First-principles data

formula, space group, case, functional, result
CaF2-type PtAl2, -, "+2% biaxial strain in the (001) plane, other dimensions held", MEAM (force field), E(ε) − E(0) 9.761 meV per atom; mean in-plane normal stress in the tension-positive convention 4.245 GPa
rutile GeO2, P42/mnm, +1.5% biaxial strain in the (001) plane, DFT (PBE), E(ε) − E(0) 3.563 meV per atom; mean in-plane normal stress in the tension-positive convention 4.183 GPa
cubic perovskite SrNbO3, -, +1% uniaxial strain along [001], PET-OMat-S (machine-learned potential), E(ε) − E(0) 1.117 meV per atom; σ_uniaxial (tensile > 0) 2.618 GPa
ordered Ga0.5Al0.5P, #160, "-2.25% biaxial strain in the (11-20) plane, other dimensions held", DFT-LDA, E(ε) − E(0) 14.64 meV per atom; mean in-plane normal stress in the tension-positive convention -5.365 GPa
Si3H, -, "2D sheet, -1% biaxial strain in its plane", PET-MAD-S 1.6 (machine-learned potential), E(ε) − E(0) 2.022 meV per atom; mean in-plane stress (σxx + σyy)/2 (negative in compression) -2.063 N/m
Na4AgF3Br2, Immm, +1% uniaxial strain along [010], DFT (PBEsol), E(ε) − E(0) 0.246 meV per atom; σ_uniaxial (tensile > 0) 0.424 GPa
potassium silver sulfide K5AgS3, #189, +3% biaxial strain in the (0001) plane, MACE-MPA-0 (machine-learned potential), E(ε) − E(0) 9.430 meV per atom; mean in-plane normal stress in the tension-positive convention 1.333 GPa
α-Al2S3, #169, +1% biaxial strain in the (0001) plane, DFT (PBE), E(ε) − E(0) 0.754 meV per atom; mean in-plane normal stress in the tension-positive convention 0.541 GPa
indium arsenide InAs, -, +1.5% uniaxial strain along [111], DFT (PBE), E(ε) − E(0) 1.612 meV per atom; σ_uniaxial (tensile > 0) 1.197 GPa
hafnium titanium tin sulfide HfTiSn2S8, #12, +4.5% shear strain between [100] and [010], DFT (PBE), E(ε) − E(0) 3.933 meV per atom; shear stress τ 1.202 GPa
platinum palladium selenide PtPdSe4, #14, -2% biaxial strain in the (010) plane, DFT (PBEsol), E(ε) − E(0) 6.313 meV per atom; mean in-plane normal stress in the tension-positive convention -2.345 GPa
ordered Hf0.5Ti0.5Si2, #38, -3% biaxial strain in the (001) plane, PET-OMat-S (machine-learned potential), E(ε) − E(0) 26.95 meV per atom; mean in-plane normal stress in the tension-positive convention -9.688 GPa